Simulation summary

Calculations on Ni on the Zr site in monoclinic zirconium(IV) oxide (charge +1, spin 1/2, about C1 symmetry, nucleus: Zr with 7 O at 2.04 to 2.26 Å, 4.23 Å from the atom with the most spin) with DD-PBE0 on HSE06 geometries (remark: a lower, rearranged state exists) yield a net unpaired spin inside the atomic Voronoi polyhedron of 0.000 electrons.
With PBEsol on HSE06 geometries, we obtain for a complex of Zn on the Al site and Ge on the Al site in aluminium nitride (AlN) (charge +1, spin 1/2, about C1 symmetry, nucleus: Ge with 4 N at 1.83 to 1.88 Å, part of the defect, 3.76 Å from the atom with the most spin) a germanium-73 quadrupole coupling constant (QCC) of 12.8 MHz and a net unpaired spin inside the atomic Voronoi polyhedron of 0.000 electrons.
Calculations on Na_i at a pure-edge threading dislocation with b = 1/3⟨11-20⟩ in zinc monoxide (ZnO) [No. 186] (Burgers vector 1/3⟨11-20⟩, line along [0001], glide plane (1-100), core structure: 8 ring, one defect per 10.4 Å of line) with HSE06 on r²SCAN geometries (remark: the same calculation in r2SCAN missed its lab check in Si; the core shifts or is rebuilt, so it depends on the defects' spacing) yield a defect–dislocation interaction energy, attraction counted as positive, Fermi energy 0.21 eV above the valence band edge of 1.60 eV and a defect–dislocation interaction energy, attraction counted as positive, Fermi energy 2.45 eV above the valence band edge of 1.60 eV.
Calculations on the elementary step HCOOH* → HCO* + OH* on the Ru(0001) surface precovered by cyclohexa-1,3-diene (1.9 per nm²) (1.59 nm² cell, chd: 1,3-cyclohexadiene) with RPBE//rev-vdW-DF2 (remark: any barrier to entering the layer is left out) yield a transition-state energy relative to the gas-phase reactant of 0.60 eV.
With r²SCAN+rVV10, we obtain for HBr adsorbed on hydroxylated α-Al2O3(1-102), with 4.1 terminal OH and 4.1 bridging OH per nm² (coverage 0.82 per nm², intact) (remark: not checked against measurements; at best metastable, as a reacted form is lower in r2SCAN+rVV10) an adsorption energy, defined as E(adsorbate/surface) − E(surface) − E(free adsorbate) of -0.43 eV.
Calculations on an O atom (bonded to Mo) of intact adsorbed MoO2Cl2 on diamond(100)-2×1, clean, symmetric-dimer model (coverage 0.99 per nm²) with r²SCAN ΔSCF on r²SCAN+rVV10 geometries (remark: not checked against measurements; partly dissociated, with a bond stretched by over 18%; less sure, as electrons probably drifted into a level that the hole pulls down) yield an O 1s binding energy shift relative to O bonded to Mo in gas-phase MoO<sub>2</sub>Cl<sub>2</sub> of -1.92 eV and an O 1s BE shift due to final-state effects, referenced to O bound to Mo in MoO<sub>2</sub>Cl<sub>2</sub> vapor of -2.15 eV.
With r²SCAN on r²SCAN+rVV10 geometries, we obtain for a C atom (bonded to H and 2 C; one of 3 alike) of intact adsorbed Sc(MeCp)3 on α-cristobalite SiO<sub>2</sub>(101) surface with 4.9 single silanol groups per nm² (coverage 0.61 per nm²) (remark: partly dissociated, with a bond stretched by over 18%) a ground-state QTAIM charge of C of -0.14 e, a Q<sub>Bader</sub> of C (final state, incl. core-hole charge) of -1.24 e, an increase in the adsorbate's Bader electron population with the core hole (an overestimate of the charge transfer) of 0.07 and a CLS_max − CLS_min for C 1s over like atoms (initial state) of 0.16 eV.
With r²SCAN + harmonic transition-state theory, we obtain for Cl migration by the interstitial mechanism in TaB2 [P6/mmm] (in the slowest direction, nearly isotropic) (remark: not checked against measurements; the real crystal is probably full of vacancies, unlike this ideal one; the small cell strains the interstitial, raising its energy; the small cell strains the saddle, raising its energy; most of the impurity would be trapped at vacancies, so a measured diffusivity would be lower) a log10 diffusivity (m²/s, T = 100 °C) of -19.9, a log10 diffusivity (m²/s, T = 400 °C) of -13.8, a log10 diffusivity (m²/s, T = 800 °C) of -11.1, a diffusion E<sub>a</sub> (local Arrhenius slope, 400 °C) of 1.01 eV and a log10 of the diffusion pre-exponential factor D<sub>0</sub> (m²/s) at 400 °C of -6.2.
Calculations on interstitial Ar in ZnTe [F-43m] with r²SCAN+rVV10 yield an Ar–Zn nearest-neighbour bond length for charge 0 of 2.75 Å.
With PW6B95-D3(BJ)//ωB97X-D3(BJ), we obtain for an intermediate in the gas-phase ligand metathesis IrHF<sub>5</sub> + AlH<sub>3</sub> → IrH<sub>2</sub>F<sub>4</sub> + AlH<sub>2</sub>F (quartet, whose only reacting bonds are the old Ir-F and the new Al-F) (remark: not checked against measurements; strong spin-orbit coupling is left out) an enthalpy at 298 K with respect to the infinitely separated reactants of -282.2 kJ mol⁻¹.
Calculations on vacancy-mediated migration of Ni in aluminium (Al) [No. 225] (on Al's site, paired with a vacancy of Al) with optB86b-vdW on r²SCAN geometries (remark: the same calculation in r2SCAN missed its lab check on differences between solutes) yield an intrinsic diffusion activation energy (equilibrium vacancies) of 1.38 eV and a diffusion activation energy at constant vacancy concentration of 0.86 eV.
Calculations on an ordered monolayer of the alkyne C12H5F17 (R-C≡CH → RCC* + ½ H2, R = 1H,1H,2H,2H-perfluorodecyl) on uncoated RuAl(110) substrate (3.19 molecules per nm², 2 per cell) with rev-vdW-DF2 (remark: r2SCAN+rVV10's magnetism here may be an artefact) yield a number of gauche dihedrals in the tail chains of 0 per cell, a mean number of surface anchoring bonds of 5 per molecule, an average adsorbate–substrate bond length d(C–Al) of 2.17 Å and an average adsorbate–substrate bond length d(C–Ru) of 2.09 Å.
Calculations on Nb-for-Rh substitution at the Σ5 (310)[001] symmetric tilt grain boundary in RhAl of CsCl type (one solute atom per 0.84 nm²) with DFT (r2SCAN) (remark: not checked against measurements) yield a free-surface minus interface segregation energy per solute atom (Rice-Wang, negative = embrittling), with the solute at its as-cleaved surface site of 1.04 eV, a solute-induced change in work of separation, without solute migration to a more stable surface site of 0.20 J/m^2 and a surface segregation energy from a substitutional site in bulk RhAl, solute left at its as-cleaved site (negative if bound) of -0.75 eV.
Calculations on a 4-atom Nb cluster on Cu(100) (lowest form found, unreacted with the surface) with r²SCAN+rVV10 (remark: this method missed its lab check) yield an E<sub>b</sub> = [n E<sub>adatom</sub>/slab − E<sub>cluster</sub>/slab − (n − 1) E<sub>slab</sub>]/n of 1.72 eV, an energy to remove one atom from the cluster as an isolated adatom of 2.72 eV, a formation energy per atom relative to the bulk metal of 1.32 eV, an average energy per atom needed to remove all atoms of the cluster from the surface to vacuum as free atoms of 5.44 eV and a fragmentation energy into adsorbed clusters of 2 and 2 atoms of 2.29 eV.
Calculations on the aqueous half-reaction [Ce(C2H6O7P2)(H2O)7]²⁺ + e⁻ ⇌ [Ce(C2H6O7P2)(H2O)6]⁺ + H2O (ligand, in any protonation state: 1-hydroxyethane-1,1-diphosphonate) with r²SCAN-D4/SMD//B3LYP-D4 with no outer waters and a literature proton hydration energy (remark: the same calculation in ωB97M-V/SMD missed its lab check; the method's mean absolute error on like measurements is 0.26 V; Ce's f orbital was held fixed, which can move it by several kJ/mol) yield a standard reduction potential E° versus the standard hydrogen electrode of 0.98 V.
Calculations on a bilayer of GaSe-type Ga2SSe (Se-Ga-Ga-S from the bottom) on GaS in AbbA CbbC stacking (sites lettered from the bottom, anions in capitals, strained to a common lattice) with optB86b-vdW (remark: not checked against measurements) yield a valence-band maximum (VBM) vs. vacuum above the slab of -6.155 eV and a CBM energy referenced to the top-surface vacuum level of -4.344 eV.
Calculations on a freestanding 0.8-nm-thick (100)-oriented thin film of copper dialuminide (CuAl<sub>2</sub>) [No. 140] (8 atomic layers, both faces Al-terminated and cut 1.09 Å above the next Al layer, with 3.5 O atoms/nm² adsorbed in an ordered layer on the top face, 300 K, current along [001]) with PBEsol on rescaled r²SCAN geometries (remark: not checked against measurements; partly reconstructed from the ideal cut) yield a ballistic conductance per width G/W at -0.2 eV relative to the Fermi level of 5.68 G₀/nm, a ballistic conductance per width G/W at -0.1 eV relative to the Fermi level of 4.70 G₀/nm, a ballistic conductance per width G/W at +0.1 eV relative to the Fermi level of 5.12 G₀/nm and a ballistic conductance per width G/W at +0.2 eV relative to the Fermi level of 4.94 G₀/nm.
Calculations on gaseous PtCl(CO) (name: carbonylchloroplatinum) with binary-encounter-Bethe (BEB) theory on G0W0 levels//ωB97X-D3(BJ) (remark: not checked against measurements) yield an electron-impact TICS at 12 eV of 0.630 Å², an electron-impact TICS at 15 eV of 2.38 Å², an electron-impact TICS at 20 eV of 5.13 Å², an electron-impact TICS at 30 eV of 9.03 Å², an electron-impact TICS at 50 eV of 12.2 Å² and an electron-impact TICS at 70 eV of 12.9 Å².
With r²SCAN molecular dynamics, we obtain for a primary knock-on silicon atom in disilicon dinitride oxide (Si<sub>2</sub>N<sub>2</sub>O) (sinoite structure, axes c < b < a, bonded to 3 N and 1 O, 200-atom cell at 0 K, kicked along [-0.25 0.69 1], 46° from pointing at a bonded neighbour, on a line that passes 0.5 Å from the O atom 3.3 Å ahead, one trajectory after a recoil of 46.9 eV) a time at which the potential energy reaches its maximum of 58.8 fs, a displacement of the primary knock-on atom from its lattice site at maximum potential energy of 2.99 Å, a minimum N–N pair separation r<sub>min</sub> attained in the simulation box of 2.24 Å, a closest approach between any nitrogen atom and any oxygen atom in the cell of 1.32 Å, a closest approach between any nitrogen atom and any silicon atom in the cell of 1.36 Å and a minimum O–O pair separation r<sub>min</sub> attained in the simulation box of 2.19 Å.
With r²SCAN+rVV10, we obtain for an O vacancy near the a-Al<sub>2</sub>O<sub>3</sub>/monolayer-WSe<sub>2</sub> interface (4.9 Å into the amorphous Al2O3 from interface 2, at a site bonded to 3 Al, Fermi level at the VBM of monolayer WSe2, against O2 molecules) (remark: one site in one model; not checked against measurements) a defect formation energy in charge state +1 of 5.61 eV and a defect formation energy in charge state 0 of 6.12 eV.
Calculations on near-interface O interstitial in HfO<sub>2</sub>/Si(001) (0.6 Å into the Si from interface 2, the lower (001) face of Si against HfO2, bonded to 2 Si at charge +2, bonded to 2 Si at charge 0) with TASK (remark: one site in one model; shallow levels aren't counted) yield an energetically favored charge state with E<sub>F</sub> at the VBM of silicon of 2 e and a stable charge state with the Fermi level at the conduction band minimum of Si of 0.00 e.
Calculations on the cleavage of the Si–N bond of the silicon nitride cluster model Si(OH)<sub>3</sub>-NH<sub>2</sub> by NH<sub>3</sub> in aqueous solution (3 further explicit waters, etchant at 1 mol/L, associative path) with ωB97M-V/SMD//B3LYP-D4 (remark: this method missed its lab check; the change with temperature is unreliable; ωB97M-V's Si-N barriers are far below those from measured etch rates) yield a ΔG‡(80 °C, largest rise from reactants or any earlier minimum) of 61.7 kJ mol⁻¹ and a log10 of the reaction rate per bond in 1/s from the Eyring equation at 80 °C with 1 M etchant of 3.7.
With r²SCAN+rVV10, we obtain for wurtzite AlN co-doped with Sr (4.17% of cation sites) and Ge (4.17% of cation sites) (stress-free, one quasi-random Al44Sr2Ge2N48 cell, uniform polarization reversal through the layered hexagonal structure) (remark: this method missed its lab check; real films switch at far lower fields) an intrinsic coercive field from the maximum slope of the switching path, forward of 34.8 MV/cm and an intrinsic E<sub>c</sub> from the steepest slope of the path (backward) of 35.6 MV/cm.
With DD-PBE0 on HSE06 geometries, we obtain for Br on the O site in bixbyite diindium trioxide [No. 206] (charge +2, spin 1/2, about C1 symmetry, nucleus: In with 6 O at 2.11 to 2.27 Å, 2.27 Å from the atom with the most spin) a quadrupolar coupling constant C<sub>Q</sub> of ¹¹⁵In of 157 MHz and a net unpaired spin inside the atomic Voronoi polyhedron of -0.006 electrons.